First-principles data

* hexagonal InPt$_5$ (P$\bar{6}$2m), -0.8% biaxial strain in the (0001) plane: HSE06 (remark: without LO-TO splitting) top zone-centre optical mode 179 cm^-1
* trigonal BaO$_3$Sr$_2$ (P$\bar{3}$m1): LDA electron effective mass 0.53 m_0
* Y2SbTe (C2/m): PBEsol mean atomic volume 28.3 Å3/atom
* tetragonal Al$_2$BLaRu$_2$ (P4/mmm): r2SCAN enthalpy of formation -0.69 eV per atom